DFT results

| Compound | Space group | System | Theory | Remark | Surface energy [J/m2] |
|---|---|---|---|---|---|
| CoMoNbTi (100) | Imm2, #44 | d_slab = 11.1 Å | DFT-HSE06 | doubtful: it includes the strain energy of another functional's geometry | 2.67 |
| ZrY₂As₃ (110) | I4/mmm, #139 | d_slab = 5.6 Å | DFT-PBEsol | - | 0.77 |
| TiCuTlTe₃ (010) | P2₁/m, #11 | d_slab = 7.8 Å | DFT-PBEsol | - | 0.40 |
| Fe₃Ge₂ (101̄1) | R3̄m, #166 | d_slab = 4.2 Å | DFT-PBEsol | - | 1.70 |
| Cu₂CaGe (101̄0) | P6₃/mmc, #194 | d_slab = 3.6 Å | HSEsol | doubtful: it includes the strain energy of another functional's geometry | 1.32 |
| NiCoFe₂ (112̄0) | R3m, #160 | d_slab = 3.7 Å | HISS | doubtful: it includes the strain energy of another functional's geometry | 1.59 |
| BaMnAs2O8 | C2/m | (110) surface, 8.9 Å film | DFT-PBEsol | not the ground state | 0.84 |
| CaLa2Ru | C2/m | (100) surface, 18.8 Å film | DFT-HSE06 | doubtful: it includes the strain energy of another functional's geometry | 0.39 |